Simulation summary

Q: What does HSE06 hybrid DFT give for O vacancy in a-InGaZnO$_{4}$ (average over 4 sites with 2 In + 1 Zn around the O site, E$_{F}$ at the CBM, relative to ½O$_{2}$) (remark: a learned potential made the glass; not checked against measurements)?
A: The defect formation energy E^f[X^q] for q = +2 is 2.83 eV.

Q: What does r2SCAN meta-GGA give for an interstitial H defect in the near-interface region of a SiO$_{2}$/4H-SiC(1-100) stack (1.8 Å into amorphous SiO$_{2}$ from interface 2, bonded to 1 O at charge +1 and to 1 O at charge -1, E$_{F}$ at the VBM of 4H-SiC, relative to H$_{2}$ molecules) (remark: one site in one model; not checked against measurements)?
A: The E^f (q = +1) is -0.49 eV.

Task: estimate the HISS result for interstitial O near the Si$_{2}$N$_{2}$O/Si(001) interface (interface 2, 0.3 Å into the Si, coordinated by 2 Si in charge state 0 and 2 Si in charge state -2, Fermi level at the valence-band maximum of Si, relative to the O$_{2}$ molecule) (remark: one site in one model; the defect moves or rebonds away from this site; not checked against measurements).
Answer: E^f (q = -2) -0.04 eV

Task: estimate the rev-vdW-DF2 result for IrO(hfac)* on Ir(100) (hfac: hexafluoroacetylacetonate) (remark: this method missed its lab check).
Answer: formation energy E$_{f}$ with respect to solid iridium and gaseous H$_{2}$O, CH$_{4}$, HF and H$_{2}$ 9.18 eV

Task: estimate the RPBE//rev-vdW-DF2 result for Ta(cyclo[CCHCHCHCH])Cp adsorbed on N-terminated ε-TaN(10-11) (remark: the same calculation in rev-vdW-DF2 missed its lab check; an adsorbate's ring lies on the surface, and has nearly left its metal).
Answer: formation energy referenced to solid Ta and gas-phase CH$_{4}$ and H$_{2}$ 11.04 eV

Task: estimate the HISS result for interstitial O near the a-HfO$_{2}$/a-In$_{2}$O$_{3}$ interface (on the amorphous HfO$_{2}$ side of interface 2 at 3.0 Å, 3 Hf + 1 O neighbours in the 0 state and 3 Hf in the -2 state, Fermi level at the valence-band maximum of amorphous In$_{2}$O$_{3}$, isolated O$_{2}$ molecules as reservoir) (remark: one site in one model; not checked against measurements).
Answer: E^f (q = 0) 0.57 eV, E^f (q = -1) 3.33 eV and E^f (q = -2) 5.00 eV

Q: What does HSE06 hybrid DFT give for the O interstitial at the SiO$_{2}$/Si$_{0.5}$Ge$_{0.5}$(001) interface (Si$_{0.5}$Ge$_{0.5}$ strained to Si) (0.9 Å into the Si0.5Ge0.5 from interface 2, bonded to 1 Ge + 1 Si at charge 0, bonded to 2 Si at charge -2, Fermi level at the VBM of Si0.5Ge0.5, against O2 molecules) (remark: one site in one model; its rebonding leaves an atom further out short of a bond; its depth differs with its charge; not checked against measurements)?
A: The E^f (q = -1) is -1.53 eV and the E^f (q = -2) is -0.69 eV.

Task: estimate the HISS result for nitrogen vacancy near the Al$_{2}$SiO$_{5}$/GaN(0001) interface (3.5 Å into the GaN from interface 2, the N face, (000-1), of GaN against Al2SiO5, at a site bonded to 4 Ga, Fermi level at the VBM of GaN, against N2 molecules) (remark: one site in one model; not checked against measurements).
Answer: E^f (q = +1) 0.37 eV, E^f (q = 0) 4.43 eV and E^f (q = -1) 8.02 eV

Q: What does RPBE//rev-vdW-DF2 give for the CH$_{2}$CHCH adsorbate on Rh(100) (remark: the same calculation in rev-vdW-DF2 missed its lab check)?
A: The formation energy w.r.t. CH$_{4}$(g) + H$_{2}$(g) is 3.18 eV.

Q: What does HSE06 hybrid DFT give for interstitial H near the interface of non-crystalline SiO$_{2}$ on β-Ga$_{2}$O$_{3}$(-201) (5.2 Å into the β-Ga2O3 from interface 2, bonded to 1 O at charge +1, bonded to 2 Ga at charge -1, Fermi level at the VBM of β-Ga2O3, against H2 molecules) (remark: one site in one model; its depth differs with its charge; not checked against measurements)?
A: The E^f (q = +1) is -2.83 eV.

Task: estimate the r2SCAN meta-GGA result for F at an interstitial site in amorphous In-Ga-Zn oxide (In:Ga:Zn = 2:1:2 at. ratio) (site where it relaxes to a fluoride ion in the -1 charge state, F coordinated to two Zn (1.94, 2.15 Å) and one In (2.36 Å), Fermi level at the CBM, referenced to ½F$_{2}$) (remark: a learned potential made the glass; not checked against measurements; one site in one model; includes a lasting rearrangement of the glass).
Answer: defect formation energy E^f[X^q] for q = -1 -3.11 eV

Q: What does HSE06 hybrid DFT give for tin substituting for gallium near the interface of amorphous Al$_{2}$O$_{3}$ on amorphous InGa$_{3}$Zn$_{2}$O$_{8}$ (0.7 Å into the amorphous InGa3Zn2O8 from interface 1, at a site bonded to 4 O, Fermi level at the VBM of amorphous InGa3Zn2O8, against grey Sn and α-Ga) (remark: one site in one model; includes a wider rearrangement of the stack; not converged with the cell's size; a hybrid's energy for a metal is a doubtful reference; not checked against measurements)?
A: The E^f (q = -1) is 4.32 eV.

Task: estimate the r2SCAN+rVV10//rev-vdW-DF2 result for Ni(PF$_{3}$) adsorbed on the (10-11) facet of Ni$_{2}$Al$_{3}$ with Al as the terminating layer (remark: the same calculation in rev-vdW-DF2 missed its lab check).
Answer: formation energy referenced to solid Ni and gas-phase HF, PH$_{3}$ and H$_{2}$ -3.24 eV

Task: estimate the r2SCAN meta-GGA result for interstitial O in amorphous In-Zn oxide (In:Zn = 5:1) (at a site where it rests at charge 0 as a peroxide ion, with O bonded to In at 2.19 Å, In at 2.20 Å, In at 2.64 Å, and O bonded to In at 2.13 Å, In at 2.29 Å, Fermi level at the conduction band minimum, against ½O2) (remark: a learned potential made the glass; not checked against measurements, and a related check on crystals missed; a single hole may be bound too weakly; one site in one model; a lower form of another sort isn't counted).
Answer: defect formation energy E^f[X^q] for q = -1 0.38 eV

Q: What does HSE06 hybrid DFT give for missing N atom near the interface of a Si$_{4}$O$_{5}$N$_{2}$ film on Si(001) (3.0 Å into a-Si$_{4}$O$_{5}$N$_{2}$ from interface 2, 3 Si neighbors, E$_{F}$ = E$_{VBM}$(Si), N$_{2}$ molecule reference) (remark: one site in one model; the defect moves or rebonds away from this site; its rebonding leaves an atom further out short of a bond; not checked against measurements)?
A: The E^f (q = 0) is 3.36 eV and the E^f (q = -1) is 3.96 eV.

Task: estimate the rev-vdW-DF2 result for NH$_{2}$NH* on CO-precovered Mo(110), 7.1 CO nm⁻² (supercell area of 1.12 nm²) (remark: this method missed its lab check on clean surfaces).
Answer: formation energy w.r.t. NH$_{3}$(g) + H$_{2}$(g) -0.61 eV and ΔE$_{ads}$ relative to the clean surface (positive = weaker adsorption) -0.23 eV